DFT results

* gas-phase reaction SiH3(NiPr2) → SiH3(NHiPr) + propene: ωB97M-V//PBE0-D3(BJ) (remark: not checked against measurements) ΔH^‡(298 K), single step 285.4 kJ/mol, single-step Gibbs free energy barrier at 298 K and 1 bar 286 kJ/mol, single-step Gibbs free energy barrier at 500 K and 1 bar 286 kJ/mol, single-step Gibbs free energy barrier at 700 K and 1 bar 286 kJ/mol
* gas-phase reaction WHF5 → WF4 + HF: ωB97M(2)//PBE0-D3(BJ) (remark: not checked against measurements) ΔH^‡(298 K), single step 139.9 kJ/mol
* gas-phase reaction Pb(NEt2)2 → PbH(NEt2) + EtN=CHMe: ωB97M-V//PBE0-D3(BJ) (remark: not checked against measurements) ΔH^‡(298 K), single step 108.7 kJ/mol, single-step Gibbs free energy barrier at 298 K and 1 bar 110 kJ/mol, single-step Gibbs free energy barrier at 500 K and 1 bar 110 kJ/mol, single-step Gibbs free energy barrier at 700 K and 1 bar 111 kJ/mol
* homogeneous gas reaction in which GeCl4 and BH3 swap ligands to yield GeHCl3 and BH2Cl: CCSD(T)//ωB97X-D3(BJ) (remark: not checked against measurements; its basis overbinds saddles with such heavy atoms, so the barrier is probably too low) activation enthalpy at 298 K relative to the separated reactants on the singlet surface 51.2 kJ/mol
* IrH(CO)4 + CH3 → Ir(CO)4 + CH4 (abstraction, gas phase): PBE0-D3(BJ)//ωB97X-D3(BJ) (remark: the same calculation in ωB97M-V missed its lab check on activation energies; strong spin-orbit coupling is left out) activation enthalpy ΔH‡ at 298 K for the doublet pathway from isolated reactants -4.1 kJ/mol
* gas-phase oxidative addition of Si2H6 to Ni(CO)3 to form Ni(SiH3)2(CO)3: PBE0-D3(BJ)//ωB97X-D3(BJ) (remark: the same calculation in ωB97M-V missed its lab check on activation energies) activation enthalpy at 298 K relative to the separated reactants on the singlet surface 6.2 kJ/mol
* the gas-phase reaction Si(tBu)(NMe2)3 → SiH(NMe2)3 + Me2C=CH2: PBE0-D3(BJ) (remark: not checked against measurements) ΔH^‡(298 K), single step 345.7 kJ/mol, entropy of activation at 298 K and 1 bar (one step) -14 J/(mol K)
* gas-phase reaction Ti(N(CH3)2)4 + C6H5OH → Ti(OC6H5)(N(CH3)2)3 + HN(CH3)2, second reactant: a molecular model of a phenolic hydroxyl; surface modeled: an oxidised carbon mask, or a resist: PW6B95-D3(BJ)//ωB97X-D3(BJ) (remark: not checked against measurements) activation enthalpy at 298 K relative to the separated reactants on the singlet surface -18.2 kJ/mol
* gas-phase reaction SeH(OMe) → SeH2 + HCHO: r2SCAN-D4//ωB97M-V (remark: not checked against measurements) ΔH^‡(298 K), single step 225.4 kJ/mol
* gas-phase reaction AlCl2(NiPr2) → AlCl2(NHiPr) + propene: ωB97M-V//PBE0-D3(BJ) (remark: not checked against measurements) ΔH^‡(298 K), single step 290.2 kJ/mol, single-step Gibbs free energy barrier at 298 K and 1 bar 289 kJ/mol, single-step Gibbs free energy barrier at 500 K and 1 bar 289 kJ/mol, single-step Gibbs free energy barrier at 700 K and 1 bar 288 kJ/mol
* gas-phase reaction BCl2(NHiPr) → BHCl2 + HN=CMe2: CCSD(T)//PBE0-D3(BJ) (remark: not checked against measurements) ΔH^‡(298 K), single step 227.4 kJ/mol
* the gas-phase reaction SiCl3OCH(CH2N(CH3)2)(CH3) → CH3CHCHN(CH3)CH3 + SiCl3OH: rev-vdW-DF2//PBE0-D3(BJ) (remark: the same calculation in ωB97M-V missed its lab check on main-group barriers) ΔH‡_298 (single step) 196.2 kJ/mol